crystal & system & functional & remark & result \\
\hline
a free-standing (111) film of 3 cation layers cut from cubic P-43m HfO2 & bare, held to its symmetry & r2SCAN+rVV10 & not checked against measurements; keeps its phase only while its symmetry is held & mean bond length of O bound to 3 cations (at the face with the higher vacuum level) 2.21 Å; mean Bader charge of O bound to 3 cations (at the face with the higher vacuum level) -1.35 e; mean bond length of O bound to 4 cations (at the face with the higher vacuum level) 2.18 Å; mean Bader charge of O bound to 4 cations (at the face with the higher vacuum level) -1.34 e \\
isolated slab with 7 metal-atom layers built from bulk Fm-3m ZrO2 in the (110) orientation & symmetry-restricted, without adsorbates & r2SCAN+rVV10 & not checked against measurements; keeps its phase only while its symmetry is held & mean bond length of O bound to 3 cations (at the surface) 2.16 Å; mean Bader charge of O bound to 3 cations (at the surface) -1.32 e \\
a free-standing (-111) film of 5 cation layers cut from monoclinic (P21/c) Hf0.5Zr0.5O2 & Hf and Zr in alternate planes, with 3 H2O taken up on each face per 44 Å² cell & r2SCAN+rVV10 & not checked against measurements & mean bond length of O bound to 3 cations (at the surface) 2.12 Å; mean Bader charge of O bound to 3 cations (at the surface) -1.32 e; mean bond length of O bound to 4 cations (at the surface) 2.18 Å; mean Bader charge of O bound to 4 cations (at the surface) -1.35 e; mean bond length of OH bound to 1 cation (at the surface) 2.21 Å; mean Bader charge of OH bound to 1 cation (at the surface) -0.70 e \\